According to DFT-r2SCAN, the (100) surface of Mg3Ni2 (space group P42/mnm) (no spin) has a surface energy of 1.26 J/m2.

At the DFT-r2SCAN level, CsV4O10 (space group C2/m) shows a bulk modulus of 66 GPa.

At the DFT-r2SCAN level, TiCu24Al7 (space group Fm-3m) shows a density of 7.52 g/cm³, an energy above competing phases of 47 meV/atom, a cohesive energy of 4.00 eV/atom and a states at Fermi level of 0.38 per eV per atom.

At the DFT-r2SCAN level, Er6NiAl5O18 (space group P-1) (remark: 4f moments left out; the magnetic order is undecided) shows a largest atomic moment of 0.86 μB, a magnetisation of 0.04 T and a lead of parallel spins over the best other order of 0.0 meV per magnetic atom.

At the RPBE level, Ta4Ni25 (space group I-43m) (remark: on (100)) shows a double layer's capacitance in RPBE of 17.1 μF/cm² and a potential of zero charge in RPBE of -0.10 V.

At the DFT-HSE06 level, PrIrTe (space group F-43m) (remark: 4f levels left out) shows a computed least direct gap of 0.32 eV.

According to the RPA on formation and cohesion (on r2SCAN's orbitals), KScZrTaN4 (space group R3m) (remark: from hcp Zr) has a formation energy by the RPA of -1.39 eV per atom.

According to DFT-r2SCAN, Co4Ni16OsPt19 (space group I-4) has an energy of formation of -0.11 eV/atom.

According to DFT-PBEsol, Th2O2S (space group P-3m1) has a shear modulus of 69 GPa and a Young's modulus of 181 GPa.

According to r2SCAN+rVV10, SnSe2 (space group P-1) has a density of 5.74 g/cm³, a cohesive energy of 3.33 eV/atom and a states at Fermi level of 0.231 per eV per atom. Experiment gives SnSe2 (P-3m1) a cohesive energy of 3.03 eV per atom (heats of formation). Experiment gives SnSe2 (trigonal, P-3m1) a density of 6.01 g/cm³.

According to DFT-r2SCAN, Ca2Y4O4TeF6 (space group I4/mmm) has a density of 4.80 g/cm³, an energy above competing phases of 14 meV/atom and a cohesive energy of 6.26 eV/atom.

According to r2SCAN+rVV10, CoZn3 (111) (space group Pm-3m) has a work function of 4.58 eV.

At the r2SCAN+U level, LiVO3 (space group C2/c) shows a volume of 12.9 Å³/atom.

According to DFT-HSE06, Ga2(SeO4)3 (space group R-3) has a computed least direct gap of 4.96 eV, a computed band gap with spin-orbit coupling of 4.97 eV, a density of 4.02 g/cm³ and an energy above competing phases of -14 meV/atom. In the lab, Ga2(SeO4)3 (R-3) shows a density of 4.13 g/cm³ (rhombohedral, powder, X-ray density).

According to r2SCAN+rVV10, TlIn2F7 (space group Imm2) has a density of 6.39 g/cm³, an energy above competing phases of -6 meV/atom and a cohesive energy of 4.08 eV/atom.

At the DFT-r2SCAN level, LiNbO3-type PbZnO3 (01-15) (space group R3c) shows a surface energy of 1.21 J/m2.